Relaxed structures from a DFT study of these cases:
- a 2-atom Mn cluster on hydroxylated monoclinic HfO2(-111), with 2.3 terminal OH and 2.3 bridging OH per nm²
- a single Mn adatom on hydroxylated monoclinic HfO2(-111), with 2.3 terminal OH and 2.3 bridging OH per nm²
- a 3-atom Mn cluster on hydroxylated monoclinic HfO2(-111), with 2.3 terminal OH and 2.3 bridging OH per nm²
- a 4-atom Mn cluster on hydroxylated monoclinic HfO2(-111), with 2.3 terminal OH and 2.3 bridging OH per nm²
- a 5-atom Mn cluster on hydroxylated monoclinic HfO2(-111), with 2.3 terminal OH and 2.3 bridging OH per nm²
- a 6-atom Mn cluster on hydroxylated monoclinic HfO2(-111), with 2.3 terminal OH and 2.3 bridging OH per nm²

They can include metastable forms and reference structures, such as a clean host or a free molecule. Learned potentials proposed many of the starting structures, and made any amorphous part.

A slab (H12Hf36Mn6O78, net moment 4 μB), relaxed in r2SCAN+rVV10 with the first 45 atoms held:
132
Lattice="11.8704 0 0 -4.9449 11.0328 0 0 0 29.8" pbc="T T F"
H 5.752 0.768 2.002
H 0.146 4.445 2.002
H 6.412 8.123 2.002
O 6.536 0.736 2.554
O 0.931 4.414 2.554
O 7.197 8.091 2.554
H 7.313 2.318 2.788
H 1.708 5.995 2.788
H -3.897 9.673 2.788
O 7.826 3.063 3.194
O 2.221 6.74 3.194
O -3.384 10.418 3.194
O 10.59 0.437 3.717
O 4.985 4.115 3.717
O -0.62 7.792 3.717
O 4.18 0.523 3.891
O -1.425 4.201 3.891
O 4.84 7.878 3.891
O 1.743 1.993 4.308
Hf 9.5 2.306 4.263
O 8.008 5.67 4.308
Hf 3.895 5.984 4.263
O 2.403 9.348 4.308
Hf -1.71 9.662 4.263
Hf 6.26 0.164 4.484
O 8.253 0.694 4.527
Hf 3.756 2.563 4.467
Hf 0.655 3.842 4.484
O 2.648 4.372 4.527
Hf -1.849 6.241 4.467
Hf 6.92 7.519 4.484
O -2.957 8.05 4.527
Hf 4.416 9.918 4.467
Hf 0.508 0.409 4.787
Hf 6.773 4.087 4.787
Hf 1.168 7.764 4.787
O 5.818 2.115 5.187
O 0.212 5.793 5.187
O 6.478 9.47 5.187
O -0.556 2.245 5.378
O 5.71 5.923 5.378
O 0.105 9.6 5.378
O 8.502 3.201 5.728
O 2.897 6.879 5.728
O -2.708 10.556 5.728
O 3.708 2.768 6.425
O -1.909 6.446 6.43
O 4.358 10.137 6.432
O 6.62 0.152 6.803
O 1.011 3.838 6.796
O 7.27 7.492 6.777
O 6.482 3.98 6.936
O 0.858 7.662 6.939
O 0.196 0.302 6.954
Hf 5.488 1.984 7.297
Hf -0.108 5.653 7.284
Hf 6.148 9.328 7.284
Hf 5.986 5.951 7.548
O 4.216 0.409 7.592
Hf -0.25 2.29 7.591
O -1.381 4.085 7.591
O 4.881 7.763 7.597
Hf 0.383 9.645 7.57
O 9.639 1.678 7.731
Hf 8.526 3.497 7.749
O 4.015 5.365 7.683
Hf 2.899 7.174 7.739
O -1.584 9.023 7.699
Hf -2.705 10.863 7.759
Hf 8.36 0.115 7.987
Hf 2.768 3.785 7.991
Hf -2.858 7.473 7.965
O 1.784 1.806 8.335
O 2.437 9.146 8.348
O 8.024 5.473 8.356
O 7.248 1.96 8.543
O 1.605 5.667 8.516
O -4.006 9.285 8.497
O 4.587 2.985 8.819
O -1.092 6.611 8.848
O 5.175 10.292 8.854
O -0.228 2.636 9.636
O 5.967 6.242 9.598
O 0.425 9.976 9.6
O 8.869 3.568 9.946
O 3.223 7.19 9.925
O -2.429 10.75 9.882
O 2.481 3.797 10.044
O -3.199 7.358 10.073
O 3.071 11.014 10.102
Hf 1.403 1.67 10.548
Hf 7.759 5.384 10.485
Hf 2.13 9.049 10.478
Hf 7.681 1.959 10.778
Hf 4.551 3.318 10.815
Hf 1.991 5.649 10.785
Hf -1.119 6.893 10.789
Hf -3.607 9.295 10.766
Hf 5.126 10.546 10.804
O 0.185 0.064 10.914
O 3.408 1.65 10.939
O 6.547 3.811 10.877
O 0.878 7.478 10.883
O 6.279 8.736 10.869
O 0.041 5.084 10.977
O 5.749 1.396 11.128
Hf 5.005 7.175 11.067
Hf -0.682 10.805 11.116
Hf -1.273 3.507 11.17
O 9.676 1.51 11.351
O -1.555 8.833 11.428
O 4.05 5.285 11.566
O -2.368 5.419 11.598
O 3.91 8.996 11.581
O 6.673 6.351 12.142
O 1.1 9.965 12.14
H 7.175 7.01 12.641
Mn 3.063 1.8 12.869
O 7.541 2.033 12.885
O 1.988 5.764 12.921
O -3.739 9.126 12.918
H 0.94 9.372 12.88
H -2.903 8.698 13.149
Mn 5.583 1.574 13.223
Mn 0.82 2.607 13.238
O -1.017 3.414 13.256
H 1.127 5.821 13.344
H 8.342 1.922 13.402
Mn 3.299 4.228 13.371
Mn 1.698 0.029 13.509
H -1.379 4.105 13.818
Mn 3.583 1.927 15.022

A slab (H12Hf36Mn6O78, net moment 4 μB), relaxed in PBEsol with the first 45 atoms held:
132
Lattice="11.8704 0 0 -4.9449 11.0328 0 0 0 29.8" pbc="T T F"
H 5.752 0.768 2.002
H 0.146 4.445 2.002
H 6.412 8.123 2.002
O 6.536 0.736 2.554
O 0.931 4.414 2.554
O 7.197 8.091 2.554
H 7.313 2.318 2.788
H 1.708 5.995 2.788
H -3.897 9.673 2.788
O 7.826 3.063 3.194
O 2.221 6.74 3.194
O -3.384 10.418 3.194
O 10.59 0.437 3.717
O 4.985 4.115 3.717
O -0.62 7.792 3.717
O 4.18 0.523 3.891
O -1.425 4.201 3.891
O 4.84 7.878 3.891
O 1.743 1.993 4.308
Hf 9.5 2.306 4.263
O 8.008 5.67 4.308
Hf 3.895 5.984 4.263
O 2.403 9.348 4.308
Hf -1.71 9.662 4.263
Hf 6.26 0.164 4.484
O 8.253 0.694 4.527
Hf 3.756 2.563 4.467
Hf 0.655 3.842 4.484
O 2.648 4.372 4.527
Hf -1.849 6.241 4.467
Hf 6.92 7.519 4.484
O -2.957 8.05 4.527
Hf 4.416 9.918 4.467
Hf 0.508 0.409 4.787
Hf 6.773 4.087 4.787
Hf 1.168 7.764 4.787
O 5.818 2.115 5.187
O 0.212 5.793 5.187
O 6.478 9.47 5.187
O -0.556 2.245 5.378
O 5.71 5.923 5.378
O 0.105 9.6 5.378
O 8.502 3.201 5.728
O 2.897 6.879 5.728
O -2.708 10.556 5.728
O 3.705 2.774 6.437
O -1.892 6.484 6.428
O 4.348 10.119 6.439
O 6.623 0.162 6.805
O 1.01 3.826 6.775
O 7.267 7.508 6.806
O 0.211 0.308 6.935
O 6.475 3.97 6.94
O 0.865 7.663 6.946
Hf 5.496 1.975 7.29
Hf -0.115 5.647 7.281
Hf 6.126 9.342 7.318
Hf -0.274 2.285 7.535
O 4.225 0.414 7.596
O -1.393 4.088 7.556
Hf 5.996 5.953 7.55
Hf 0.414 9.646 7.567
O 9.621 1.686 7.712
Hf 8.508 3.488 7.734
O 4.011 5.354 7.668
O 4.883 7.754 7.664
O -1.56 9.04 7.729
Hf -2.697 10.856 7.736
Hf 2.882 7.18 7.762
Hf 8.369 0.096 8.045
Hf 2.751 3.816 7.989
Hf -2.848 7.478 7.982
O 1.759 1.811 8.343
O 8.082 5.476 8.318
O 2.415 9.158 8.392
O 1.596 5.612 8.506
O -3.951 9.321 8.498
O 7.22 1.97 8.555
O 5.196 10.342 8.846
O 4.546 2.974 8.864
O -1.086 6.611 8.858
O -0.253 2.677 9.561
O 6.013 6.046 9.575
O 0.402 9.98 9.62
O 8.8 3.552 9.913
O 3.152 7.114 9.855
O -2.39 10.918 9.895
O 8.005 0.051 10.142
O 2.427 3.703 10.099
O -3.19 7.33 10.102
Hf 7.769 5.346 10.449
Hf 1.483 1.732 10.46
Hf 2.073 9.015 10.606
O 0.249 0.168 10.827
Hf 7.618 1.963 10.807
Hf 4.488 3.212 10.816
Hf 2.019 5.668 10.844
Hf -1.153 6.892 10.804
O 6.4 8.667 10.761
Hf -3.62 9.335 10.76
O 5.621 1.405 10.948
O 0.815 7.472 10.908
Hf 5.192 10.69 10.885
O 0.022 5.118 10.959
Hf 4.967 7.155 10.96
O 4.055 9.002 11.018
Hf -0.66 10.858 11.034
Hf -1.246 3.518 11.051
O 6.533 3.769 11.109
O 9.667 1.662 11.423
O -1.596 8.92 11.411
O 4.067 5.164 11.46
O 3.241 1.69 11.562
O -2.35 5.332 11.58
O 0.423 2.692 12.111
O 6.651 6.194 12.22
O 0.879 10.099 12.308
H 6.266 5.311 12.438
H 1.456 10.892 12.503
H 0.99 3.36 12.561
O 7.545 1.462 12.903
O 1.879 5.24 12.943
Mn 4.051 8.825 12.89
O -3.85 9.566 12.868
H 1.031 5.491 13.348
H 6.776 1.741 13.429
Mn 3.375 6.563 13.382
H -3.103 9.247 13.403
Mn 6.171 9.739 13.64
Mn 8.848 0.029 13.652
Mn 5.702 7.382 13.69
Mn 2.121 9.113 13.86

A slab (H12Hf36Mn6O78, net moment 4 μB), relaxed in rev-vdW-DF2 with the first 45 atoms held:
132
Lattice="11.8704 0 0 -4.9449 11.0328 0 0 0 29.8" pbc="T T F"
H 5.752 0.768 2.002
H 0.146 4.445 2.002
H 6.412 8.123 2.002
O 6.536 0.736 2.554
O 0.931 4.414 2.554
O 7.197 8.091 2.554
H 7.313 2.318 2.788
H 1.708 5.995 2.788
H -3.897 9.673 2.788
O 7.826 3.063 3.194
O 2.221 6.74 3.194
O -3.384 10.418 3.194
O 10.59 0.437 3.717
O 4.985 4.115 3.717
O -0.62 7.792 3.717
O 4.18 0.523 3.891
O -1.425 4.201 3.891
O 4.84 7.878 3.891
O 1.743 1.993 4.308
Hf 9.5 2.306 4.263
O 8.008 5.67 4.308
Hf 3.895 5.984 4.263
O 2.403 9.348 4.308
Hf -1.71 9.662 4.263
Hf 6.26 0.164 4.484
O 8.253 0.694 4.527
Hf 3.756 2.563 4.467
Hf 0.655 3.842 4.484
O 2.648 4.372 4.527
Hf -1.849 6.241 4.467
Hf 6.92 7.519 4.484
O -2.957 8.05 4.527
Hf 4.416 9.918 4.467
Hf 0.508 0.409 4.787
Hf 6.773 4.087 4.787
Hf 1.168 7.764 4.787
O 5.818 2.115 5.187
O 0.212 5.793 5.187
O 6.478 9.47 5.187
O -0.556 2.245 5.378
O 5.71 5.923 5.378
O 0.105 9.6 5.378
O 8.502 3.201 5.728
O 2.897 6.879 5.728
O -2.708 10.556 5.728
O 3.703 2.788 6.448
O -1.893 6.473 6.446
O 4.357 10.146 6.442
O 6.628 0.165 6.804
O 1.025 3.836 6.806
O 7.281 7.509 6.824
O 0.205 0.304 6.96
O 6.469 3.975 6.971
O 0.86 7.65 6.963
Hf 5.5 1.98 7.302
Hf -0.106 5.656 7.306
Hf 6.134 9.338 7.327
O 4.214 0.411 7.575
Hf -0.265 2.29 7.569
O -1.392 4.089 7.567
Hf 5.996 5.969 7.629
O 4.871 7.753 7.581
Hf 0.394 9.65 7.556
O 9.64 1.68 7.743
O 4.023 5.34 7.73
O -1.57 9.027 7.737
Hf 8.506 3.495 7.765
Hf 2.909 7.162 7.772
Hf -2.7 10.849 7.761
Hf 8.381 0.111 8.037
Hf 2.754 3.79 8.03
Hf -2.853 7.465 8.014
O 1.767 1.795 8.377
O 8.053 5.475 8.367
O 2.407 9.161 8.36
O -3.973 9.319 8.549
O 7.224 1.956 8.571
O 1.622 5.624 8.574
O 4.521 2.908 8.899
O -1.08 6.581 8.901
O 5.152 10.251 8.89
O -0.24 2.691 9.609
O 0.395 10.016 9.614
O 6.011 6.256 9.664
O 8.856 3.536 9.948
O 3.272 7.226 9.92
O -2.346 10.891 9.948
O -3.171 7.366 10.131
O 8.049 0.035 10.165
O 2.412 3.671 10.155
Hf 1.51 1.702 10.515
Hf 7.739 5.37 10.516
Hf 2.122 9.038 10.474
O 0.222 0.162 10.796
Hf -3.616 9.332 10.804
Hf 7.621 1.979 10.856
Hf 4.498 3.197 10.858
O 6.51 3.771 10.924
Hf 2.084 5.677 10.865
Hf -1.113 6.897 10.855
O 0.886 7.473 10.855
O 6.3 8.768 10.935
Hf 5.173 10.626 10.939
O 5.66 1.395 11.062
Hf -1.229 3.524 11.114
O 0.073 5.115 11.095
Hf -0.589 10.815 11.147
Hf 4.974 7.173 11.289
O 4.093 5.151 11.389
O 9.69 1.639 11.539
O -1.563 8.889 11.483
O -2.34 5.345 11.63
O 3.865 9.023 11.562
O 3.254 1.645 11.65
O 6.76 6.29 12.144
O 1.052 9.921 12.144
O 0.418 2.608 12.195
H 0.981 3.17 12.757
O -3.684 9.714 12.891
O 7.661 2.001 12.984
O 1.921 5.635 13.005
H 1.618 10.063 12.951
H 6.978 6.301 13.088
H 1.004 5.681 13.33
H -2.935 9.337 13.383
Mn 4.236 9.4 13.402
H 6.815 2.012 13.463
Mn 9.15 0.714 13.615
Mn 3.12 7.109 13.634
Mn 6.372 10.089 13.755
Mn 5.106 7.945 14.801
Mn 2.939 9.547 15.137

A slab (H12Hf36Mn6O78), relaxed in PBEsol with the first 45 atoms held:
132
Lattice="11.8704 0 0 -4.9449 11.0328 0 0 0 29.8" pbc="T T F"
H 5.752 0.768 2.002
H 0.146 4.445 2.002
H 6.412 8.123 2.002
O 6.536 0.736 2.554
O 0.931 4.414 2.554
O 7.197 8.091 2.554
H 7.313 2.318 2.788
H 1.708 5.995 2.788
H -3.897 9.673 2.788
O 7.826 3.063 3.194
O 2.221 6.74 3.194
O -3.384 10.418 3.194
O 10.59 0.437 3.717
O 4.985 4.115 3.717
O -0.62 7.792 3.717
O 4.18 0.523 3.891
O -1.425 4.201 3.891
O 4.84 7.878 3.891
O 1.743 1.993 4.308
Hf 9.5 2.306 4.263
O 8.008 5.67 4.308
Hf 3.895 5.984 4.263
O 2.403 9.348 4.308
Hf -1.71 9.662 4.263
Hf 6.26 0.164 4.484
O 8.253 0.694 4.527
Hf 3.756 2.563 4.467
Hf 0.655 3.842 4.484
O 2.648 4.372 4.527
Hf -1.849 6.241 4.467
Hf 6.92 7.519 4.484
O -2.957 8.05 4.527
Hf 4.416 9.918 4.467
Hf 0.508 0.409 4.787
Hf 6.773 4.087 4.787
Hf 1.168 7.764 4.787
O 5.818 2.115 5.187
O 0.212 5.793 5.187
O 6.478 9.47 5.187
O -0.556 2.245 5.378
O 5.71 5.923 5.378
O 0.105 9.6 5.378
O 8.502 3.201 5.728
O 2.897 6.879 5.728
O -2.708 10.556 5.728
O 3.713 2.801 6.429
O -1.904 6.462 6.43
O 4.368 10.144 6.436
O 6.623 0.149 6.782
O 1.011 3.838 6.806
O 7.282 7.52 6.793
O 0.21 0.302 6.947
O 6.464 3.978 6.942
O 0.874 7.664 6.942
Hf 5.494 1.972 7.281
Hf -0.132 5.657 7.301
Hf 6.157 9.337 7.288
Hf 5.997 5.975 7.526
Hf 0.398 9.648 7.544
O 4.217 0.411 7.558
Hf -0.267 2.289 7.59
O -1.39 4.078 7.579
O 4.873 7.77 7.556
O 9.63 1.665 7.694
O 4.03 5.363 7.721
Hf 2.904 7.178 7.747
O -1.571 9.043 7.72
Hf -2.704 10.854 7.746
Hf 8.511 3.478 7.752
Hf 8.364 0.125 7.997
Hf 2.75 3.801 7.987
Hf -2.832 7.483 8.007
O 1.801 1.804 8.332
O 8.013 5.477 8.335
O 2.43 9.161 8.356
O 7.217 1.936 8.514
O 1.628 5.648 8.533
O -3.986 9.326 8.528
O -1.089 6.604 8.85
O 4.516 2.927 8.853
O 5.191 10.284 8.877
O -0.261 2.529 9.606
O 6.011 6.352 9.569
O 0.417 10.032 9.573
O 8.835 3.468 9.861
O 3.269 7.228 9.916
O -2.364 10.872 9.922
O 8.055 0.029 10.111
O 2.434 3.711 10.094
O -3.163 7.433 10.092
Hf 7.699 5.328 10.421
Hf 1.471 1.683 10.47
Hf 2.173 9.082 10.477
Hf 7.65 2 10.822
Hf 4.472 3.222 10.795
O 6.463 3.794 10.83
Hf 2.044 5.677 10.779
O 0.92 7.537 10.791
Hf -3.584 9.333 10.821
Hf 5.166 10.568 10.834
O 0.249 0.091 10.921
Hf -1.082 6.995 10.86
O 5.651 1.453 10.971
O 6.324 8.77 11.039
O 0.076 5.178 11.101
Hf 5.033 7.159 11.082
Hf -0.562 10.892 11.06
Hf -1.281 3.523 11.177
O -2.333 5.371 11.262
O 4.065 5.246 11.423
O 3.274 1.668 11.548
O -1.502 8.996 11.533
O 9.661 1.47 11.552
O 3.934 9.021 11.574
O 0.538 2.645 12.027
O 6.688 6.263 12.102
O 1.112 10.05 12.118
H 1.666 10.714 12.586
H 7.35 6.724 12.691
O 7.511 1.683 12.938
O 1.924 5.901 12.873
O -3.535 9.241 12.941
H 0.562 2.551 13.001
Mn 9.163 2.782 13.189
Mn -2.401 5.449 13.198
H 6.709 1.992 13.391
H 2.687 5.599 13.392
Mn 0.012 5.675 13.399
Mn -2.04 7.963 13.423
H 7.498 9.244 13.432
Mn -1.147 3.787 14.522
Mn -1.886 6.124 15.264

A slab (H12Hf36Mn6O78), relaxed in rev-vdW-DF2 with the first 45 atoms held:
132
Lattice="11.8704 0 0 -4.9449 11.0328 0 0 0 29.8" pbc="T T F"
H 5.752 0.768 2.002
H 0.146 4.445 2.002
H 6.412 8.123 2.002
O 6.536 0.736 2.554
O 0.931 4.414 2.554
O 7.197 8.091 2.554
H 7.313 2.318 2.788
H 1.708 5.995 2.788
H -3.897 9.673 2.788
O 7.826 3.063 3.194
O 2.221 6.74 3.194
O -3.384 10.418 3.194
O 10.59 0.437 3.717
O 4.985 4.115 3.717
O -0.62 7.792 3.717
O 4.18 0.523 3.891
O -1.425 4.201 3.891
O 4.84 7.878 3.891
O 1.743 1.993 4.308
Hf 9.5 2.306 4.263
O 8.008 5.67 4.308
Hf 3.895 5.984 4.263
O 2.403 9.348 4.308
Hf -1.71 9.662 4.263
Hf 6.26 0.164 4.484
O 8.253 0.694 4.527
Hf 3.756 2.563 4.467
Hf 0.655 3.842 4.484
O 2.648 4.372 4.527
Hf -1.849 6.241 4.467
Hf 6.92 7.519 4.484
O -2.957 8.05 4.527
Hf 4.416 9.918 4.467
Hf 0.508 0.409 4.787
Hf 6.773 4.087 4.787
Hf 1.168 7.764 4.787
O 5.818 2.115 5.187
O 0.212 5.793 5.187
O 6.478 9.47 5.187
O -0.556 2.245 5.378
O 5.71 5.923 5.378
O 0.105 9.6 5.378
O 8.502 3.201 5.728
O 2.897 6.879 5.728
O -2.708 10.556 5.728
O 3.712 2.797 6.446
O -1.909 6.465 6.443
O 4.363 10.145 6.448
O 6.63 0.156 6.802
O 1.016 3.834 6.823
O 7.288 7.518 6.806
O 0.205 0.3 6.968
O 6.465 3.973 6.962
O 0.866 7.658 6.96
Hf 5.499 1.978 7.306
Hf -0.13 5.661 7.325
Hf 6.16 9.337 7.302
O 4.215 0.412 7.569
Hf -0.269 2.291 7.626
O -1.395 4.077 7.59
Hf 5.996 5.972 7.554
O 4.873 7.767 7.573
Hf 0.396 9.646 7.569
O 9.628 1.661 7.725
O 4.032 5.349 7.731
O -1.571 9.036 7.739
Hf 8.513 3.478 7.773
Hf 2.904 7.17 7.762
Hf -2.704 10.853 7.765
Hf 8.359 0.112 8.029
Hf 2.752 3.788 8.018
Hf -2.831 7.471 8.036
O 1.793 1.8 8.365
O 8.013 5.478 8.364
O 2.429 9.152 8.376
O 7.222 1.939 8.57
O 1.63 5.638 8.559
O -3.988 9.32 8.565
O 4.529 2.911 8.906
O -1.104 6.584 8.888
O 5.186 10.265 8.903
O 5.993 6.331 9.613
O 0.422 10.049 9.608
O -0.251 2.576 9.656
O 8.854 3.515 9.923
O 3.268 7.214 9.945
O -2.355 10.887 9.95
O 2.436 3.693 10.14
O -3.172 7.407 10.151
O 3.077 11.027 10.155
Hf 1.473 1.692 10.518
Hf 7.712 5.35 10.466
Hf 2.173 9.06 10.513
Hf 2.001 5.66 10.816
O 0.893 7.517 10.774
Hf 7.691 1.99 10.873
Hf 4.49 3.218 10.862
O 6.486 3.799 10.889
Hf -1.09 6.963 10.925
Hf -3.583 9.334 10.861
Hf 5.163 10.548 10.863
O 0.251 0.091 10.956
O 0.054 5.099 11.01
O 5.682 1.439 11.09
Hf 5.013 7.142 11.148
O 6.327 8.742 11.069
Hf -0.563 10.883 11.116
Hf -1.294 3.498 11.284
O 9.703 1.459 11.409
O -2.37 5.365 11.44
O 4.047 5.222 11.496
O -1.507 8.99 11.541
O 3.272 1.661 11.622
O 3.918 8.998 11.649
O 0.525 2.628 12.147
O 6.673 6.249 12.181
O 1.083 9.965 12.191
H 7.278 6.718 12.806
H 1.642 10.52 12.765
O 1.911 6.069 12.909
O 7.555 1.923 13.021
O -3.524 9.308 12.986
H 0.528 2.296 13.062
H 6.653 2.026 13.371
Mn -2.276 5.618 13.377
H 2.634 5.68 13.43
H 7.526 9.362 13.503
Mn 8.939 3.237 13.62
Mn -1.939 8.129 13.616
Mn 0.047 6.183 13.668
Mn -0.929 4.027 14.713
Mn -2.034 6.228 15.538
